Calculated properties

| compound | symmetry | case | theory | remark | result |
|---|---|---|---|---|---|
| MgAuAl | #216 | - | SCAN | - | DOS near EF (about ±0.4 eV) 0.378 states/eV per atom |
| Ni4In5Sn3 | #215 | - | OFR2 | doubtful: the k-mesh, or the interpolation on it, may be too coarse | DOS near EF (about ±0.4 eV) 0.452 states/eV per atom |
| MgMo2O4 | Fd-3m | at 9 GPa | BLYP | - | DOS near EF (about ±0.4 eV) 0.498 states/eV per atom |
| HfTiNbSe6 | #146 | - | OFR2 | - | DOS near EF (about ±0.4 eV) 0.481 states/eV per atom |
| Ir8PdPt | #83 | - | LDA (VWN) | - | DOS near EF (about ±0.4 eV) 1.086 states/eV per atom |
| ordered Hf0.5Zr0.5B2 | #47 | (1,1) superlattice | DFT (LDA) | - | DOS near EF (about ±0.4 eV) 0.099 states/eV per atom |
| Hf2Nb3Mo | #65 | - | DFT (LDA) | - | DOS near EF (about ±0.4 eV) 1.170 states/eV per atom |
| CdPbGeO4 | Pmc21 | +0.8% biaxial strain in the (100) plane | DFT (r2SCAN) | - | DOS near EF (about ±0.4 eV) 0.098 states/eV per atom; strain-induced change in total energy 0.698 meV per atom; mean biaxial stress (tension positive) 1.014 GPa |
| Zr2VN3 | C2/m | - | r²SCAN+rVV10 | - | DOS near EF (about ±0.4 eV) 0.321 states/eV per atom; spin polarisation of the electronic states near the Fermi level 24.41 %; maximum local spin moment 1.940 μ_B |
| ordered Hf0.5Ti1.5NbN3 | #149 | - | DFT (PBEsol) | - | DOS near EF (about ±0.4 eV) 0.528 states/eV per atom; Hill-averaged shear modulus GH 176.9 GPa; VRH Young's modulus 440.5 GPa; elastic constant C11 493.6 GPa; elastic constant C12 136.8 GPa; elastic constant C13 183.6 GPa |
| Lu10CuAu | #139 | - | DFT (r2SCAN) | - | DOS near EF (about ±0.4 eV) 1.204 states/eV per atom |
| PtCuTe4 | #10 | - | vdW-DF2 | - | DOS near EF (about ±0.4 eV) 0.565 states/eV per atom |
| TiIn | #51 | - | optB88-vdW | - | DOS near EF (about ±0.4 eV) 1.131 states/eV per atom |
| B2 NiMn | #221 | - | DFT (LDA) | - | DOS near EF (about ±0.4 eV) 0.902 states/eV per atom; spin polarisation of the electronic states near the Fermi level -36.21 %; maximum local spin moment 3.384 μ_B |
| Zr4TiNb3Ge4 | #121 | - | DFT (PBEsol) | - | DOS near EF (about ±0.4 eV) 0.564 states/eV per atom |
| LaNi2As2 | #69 | - | HISS+SOC | - | DOS near EF (about ±0.4 eV) 0.271 states/eV per atom |
| YTiSi | #129 | - | r²SCAN+SOC | - | DOS near EF (about ±0.4 eV) 0.947 states/eV per atom |
| Sc4Zn3CuSn4 | #44 | - | DFT (LDA) | - | DOS near EF (about ±0.4 eV) 0.453 states/eV per atom |
| Zr2C | Fd-3m | on the lattice of Ti2C | DFT (PBEsol) | - | DOS near EF (about ±0.4 eV) 0.615 states/eV per atom |
| ordered Ga2.5Al0.5NSb2 | #156 | - | DFT (PBEsol) | - | DOS near EF (about ±0.4 eV) 0.162 states/eV per atom |
| Y6Pd2LiAg3 | #107 | - | BEEF-vdW | - | DOS near EF (about ±0.4 eV) 0.840 states/eV per atom; E_mix (ref. Y3PdAg2 and Y3PdLi2, both P4/mmm) -7.738 meV per atom |
| B2 CoTi | #221 | - | DFT (LDA) | - | DOS near EF (about ±0.4 eV) 1.367 states/eV per atom; maximum local spin moment 0.000 μ_B |
| WTiSe3Te | #156 | -4.5% (0001) biaxial strain | rVV10 | - | DOS near EF (about ±0.4 eV) 0.449 states/eV per atom; strain-induced change in total energy 41.82 meV per atom; mean biaxial stress (tension positive) -6.625 GPa |
| Rh6ZnAgGa4 | #139 | - | r²SCAN+SOC | - | DOS near EF (about ±0.4 eV) 0.326 states/eV per atom; E_mix (ref. Rh3ZnGa2 and Rh3AgGa2, both P4/mmm) 18.84 meV per atom |